Computed values

1. a-HfO2 on monolayer WSe2, W atom (bonded to 5 Se at 2.47 to 2.54 Å; 3.0 Å from the defect's centre; 2.9 Å into the monolayer WSe2 from the other interface) at a Se vacancy with added 2 F (charge -2; 1.2 Å into the monolayer WSe2 from the interface) in a stack: HSE06 ΔSCF on HSE06+D3(BJ) geometries (remark: atoms' shifts narrowly missed their lab check; one small model of the interface) XPS binding-energy shift of W 4f from the same atom's defect-free value -1.36 eV
2. SiO2 on Si0.75Ge0.25(001) strained to Si, Si atom (bonded to 3 O at 1.62 to 1.64 Å and 1 Si at 2.46 Å; 1.4 Å from the defect's centre; 3.1 Å into the amorphous SiO2 from the interface) at an O vacancy (charge 0; 1.8 Å into the amorphous SiO2 from the interface) in a stack: PBEsol ΔSCF on HSE06 geometries (remark: atoms' shifts narrowly missed their lab check; one small model of the interface; the alloy is an ordered stand-in; the frozen core made Si's shifts 12% too large in test molecules) XPS binding-energy shift of Si 2p from the same atom's defect-free value -0.91 eV, initial-state contribution to the Si 2p core-level shift relative to the same atom without the defect -0.09 eV, final-state contribution to the Si 2p core-level shift relative to the same atom without the defect -0.82 eV
3. wurtzite-structure GaN containing 8.33 at.% calcium and 8.33 at.% titanium relative to total cations, (0001) film, ε_xx = ε_yy = 0%, single SQS cell (Ga40Ca4Ti4N48): r2SCAN+rVV10 average Bader charge per Ga atom 1.65 e, average Bader charge per Ca atom 1.45 e, average Bader charge per Ti atom 2.05 e, average Bader charge per N atom -1.67 e
4. amorphous In2O3 (a-In2O3), In atom (bonded to 6 O at 2.12 to 2.31 Å) (the higher in coupling of 2 such), non-defective cell, melt-quench realization 6: r2SCAN with semicore states (remark: such values missed their lab check, which had only other elements; a learned potential made the glass) ¹¹⁵In NQCC (C_Q) 179 MHz
5. trimethylsilylated α-cristobalite SiO2(101) (2.4 OSiMe3/nm², 2.4 OH/nm²), C atom (in a molecule with no bond to the surface; bonded to 2 H, O and C; one of 4 alike) of intact adsorbed Si(OEt)4, coverage = 0.61/nm2: PBEsol ΔSCF on r2SCAN+rVV10 geometries (remark: not checked against measurements; one of several forms of this termination) C 1s CLS relative to the free Si(OEt)4 molecule, C bound to 2 H, O and C -0.71 eV
6. gas-phase dissociation Y(NEtMe)2(OH)⁺ (rearranged) → Y(NEtMe)2⁺ (rearranged) + OH: ωB97M-V//ωB97X-D3(BJ) (remark: not checked against measurements) energy change on dissociation at 0 K 3.58 eV
7. cleavage of the Mo–O bond by aqueous HF2⁻ in the MoO2(OH)-OMoO2OH cluster model of MoO3, microsolvated by 4 extra waters, 1 mol/L etchant, metal binds the entering ligand first: ωB97M-V/C-PCM//B3LYP-D4 (remark: this method missed its lab check; includes the metal's uptake of water; the metal may hold too few waters; forms with a further bridge, which can be much lower, were left out) ΔG of INT3 vs. separated reactants (bond intact, new ligand other than H2O on the metal, 25 °C) -67.1 kJ mol⁻¹, TS4 Gibbs energy ΔG referenced to the separate reactants at 25 °C (Mo–O bond rupture) -44.5 kJ mol⁻¹, free energy of the product complex with respect to the isolated reactants at 25 °C -79.6 kJ mol⁻¹
8. amorphous Ga2O3 (a-Ga2O3), Ga atom (neighbours O at 1.85, 1.87, 1.87 and 1.90 Å; nearest metal Ga at 2.97 Å; 2.41 Å from the defect) at interstitial H (charge +1; as a hydroxyl; nearest metals Ga at 2.4 Å, Ga at 2.7 Å, Ga at 3.1 Å, Ga at 3.3 Å and Ga at 3.3 Å): HSE06 on r2SCAN geometries (remark: such values missed their lab check; a learned potential made the glass) nuclear quadrupole coupling constant C_Q of ⁷¹Ga 6.0 MHz, asymmetry η_Q of the quadrupole coupling tensor 0.37
9. CCCHCC adsorbate on Al/Cu-terminated θ-phase CuAl2(101): rev-vdW-DF2 shortest C–Cu bond length between adsorbate and surface 1.95 Å, shortest C–Al bond length between adsorbate and surface 1.98 Å, maximum C-C bond length within the adsorbate 1.44 Å, C–H bond length in the adsorbate 1.09 Å
10. gaseous P(NH2)(OtBu)2⁺, doublet, cation of: aminobis(tert-butoxy)phosphine: ωB97X-D3(BJ) zero-point energy E_ZP 7.681 eV
11. wurtzite GaN (P63mc), Ca on Ga's site next to Sc on Ga's site, charge +1, spin 1, about Cs symmetry, nucleus: N with 3 Ga at 1.96 to 1.99 Å and 1 Ca at 2.25 Å, with the most spin, mean of 2 alike: DFT-HSE06 smallest-magnitude principal value of the ¹⁴N hyperfine tensor -3.95 MHz, ¹⁴N HFC principal value A_ii (second largest in magnitude) -3.97 MHz, principal ¹⁴N hyperfine coupling constant of largest magnitude 49.2 MHz, core-polarization contribution to the ¹⁴N isotropic hyperfine coupling constant -18.0 MHz
12. reaction Ir(hfac)(CO)2* → Ir(CO)2* + hfac* on Ir(111) precovered with 5.0 O per nm², 1.61 nm² cell, hfac: hexafluoroacetylacetonate: RPBE//rev-vdW-DF2 (remark: the barrier may be far too high, as the path may not begin at the reactant's lowest pose; DFT didn't follow the whole path) forward barrier E_a,fwd, referenced to the adsorbed reactant 2.20 eV, transition-state energy relative to the gas-phase reactant 2.02 eV